Calculated properties

At the DFT (LDA) level, monoclinic Ga$_{2}$AlInN$_{3}$P (space group Pm, No. 6) (under biaxial strain of -1% in the (001) plane) shows an energy relative to the unstrained cell of 2.440 meV/atom and a mean in-plane stress, positive in tension of -2.831 GPa. According to DFT-PBE, YLuO<sub>3</sub> (space group R-3c) has a formation energy of -3.46 eV/atom. At the HSE06@PBE level, PbGeO2 (space group Cmc21) shows a calculated smallest direct gap of 2.565 eV. At the DFT-PBEsol level, Sr<sub>2</sub>ScNbO<sub>6</sub> (space group P4/mmm) (remark: doubtful) shows a hole mass (harmonic mean over directions) of 1.520 m_e. According to DFT-PBE, GaAlN<sub>2</sub> (space group P3m1) (remark: doubtful: it includes the strain energy of another functional's geometry) has a formation energy of -0.84 eV/atom. According to DFT-PBE, NiPt (space group P-6m2) (on the lattice of NiAg) (remark: doubtful) has a mean Fermi velocity of 2.386 10⁵ m/s. At the GLLB-SC level, rock-salt strontium monoxide shows an electron effective mass of 0.59 m_e. Measurements on SrO (Fm-3m) find an electron mass of 0.77 m_e (polaron, Hall mobility). At the DFT-PBEsol level, RuWO<sub>5</sub> (space group P4/mmm) shows a volume of 17.1 Å³/atom.